| crystal | system | functional | remark | band velocity relative to the undoped band's (corrected for the array's band folding, conduction band, at the level that one electron per dopant would reach) | spectral weight kept by the unfolded band (conduction band, at the level that one electron per dopant would reach) [%] | share of the band on Tl (conduction band, at the level that one electron per dopant would reach) [%] | share of the band on the replaced atom before doping (conduction band, at the level that one electron per dopant would reach) [%] |
|---|---|---|---|---|---|---|---|
| GaSb (space group F-43m) doped with 5.5×10²⁰ cm⁻³ Tl occupying 3.12% of the Ga sublattice | regular array of uncharged dopant atoms, r2SCAN+rVV10-optimized cell of the undoped host, spin-orbit effects omitted | r²SCAN | not checked against measurements | 1 | 99 | 1.9 | 1.5 |